First-principles data

CaY6Li (No. 187) by r2SCAN meta-GGA → density of states within about 0.2 eV of the Fermi level 1.972 states/eV per atom
Ga2AlP2Sb (P3m1) by DFT (PBE) → shear modulus (Hill average) 36.22 GPa, Young's modulus (Hill average) 91.39 GPa, elastic constant C11 115.2 GPa, elastic constant C12 45.45 GPa, elastic constant C13 29.78 GPa, elastic constant C33 134.4 GPa